First-principles data

r2SCAN predicts that FeBi2 in I4/mcm has a largest atomic magnetic moment of 2.98 μB, a net magnetization of 0.00 T, a magnitude of the spin polarization at the Fermi level of 0.0 % and an energy change from FM to the most stable non-FM ordering of -16 meV per magnetic atom.

r2SCAN gives sodium hexafluorostannate in P4_2/mnm a clamped-ion dielectric permittivity ε(∞) of 1.91.

r2SCAN predicts that the (111) SmPt2Si2 surface in P4/nmm has a surface energy of 1.44 J m-2.

r2SCAN predicts that ordered CsIn0.5Al0.5F3 in Fm-3m (remark: without LO-TO splitting) has a highest optical phonon frequency at Γ of 526 cm⁻¹.

DD-r2SCANH with spin-orbit coupling gives cubic CsPbBr3 in Pm-3m a theoretical bandgap of 1.56 eV.

r2SCAN+rVV10 gives LiZnSb in F-43m a crystal density of 5.12 g/cm^3, an E_compound − E_competing phases of 15 meV per atom and a cohesive energy of 2.46 eV/atom. Experimentally, LiZnSb (GaGeLi type, P63mc) has a density of 5.222 g/cm³.

r2SCAN gives Hf2AuH2 in I4/mmm a crystal density of 14.24 g/cm^3, an E_compound − E_competing phases of 53 meV per atom, a cohesive energy of 4.66 eV/atom and a D(E_F) of 0.55 per eV per atom.

r2SCAN gives Rh2ZnB2 in I4/mmm a net magnetization of 0.00 μB per atom.